compound; system; functional; remark; energy asymmetry between the polar states, E(Pup) − E(P_down) [J/m^2]
short-circuited Mo(110)/Hf0.5Zr0.5O2(001)/Mo(110) capacitor with a polar Pca2_1 film; 8 cation planes thick, ordered alloy, bcc Mo strained to fit the film, abrupt single-domain model, polarization relative to cubic fluorite, Ti replacing the metal in the top electrode's first plane; PBEsol with a finer k-mesh on r²SCAN+rVV10 geometries; not checked against measurements; 0.54